DFT results

With r²SCAN, we obtain for YOF [P2_1/c, monoclinic] (at a temperature of 300 K) a lattice thermal conductivity of 7.4 W/(m K), an isotopically pure lattice thermal conductivity of 7.4 W/(m K), a lattice thermal conductivity in 100 nm grains of 5.6 W/(m K), a lattice thermal diffusivity of 3.0 mm²/s, an isochoric heat capacity of 2.42 MJ/(m³ K) and a heat capacity weighted anharmonic linewidth percent of frequency of 1.8.